Crystal; Space group; System; Method; Remark; Result
InB₂P₂As; P3m1; Sb substituting for As (SbAs), 1 in every 4 substituted; r2SCAN; -; energy of substitution 0.8 eV
YTaIr₂Sb₂; Pmn2₁; (010) face, 9.0 Å thick film; LDA; doubtful: it includes the strain energy of another functional's geometry; surface formation energy 1.7 J/m^2
Pt₅Ag₆; Cm; Pd substituting for Pt (PdPt) (next to 8 Ag and 4 Pt), 1 in every 15 substituted; PBEsol; -; DOS within ~0.4 eV of EF 0.553 states/eV per atom
SnGeIn₄Te₈; C2/m; two-dimensional structure, 2-layer; rVV10; -; electron affinity (EA) 5.1 eV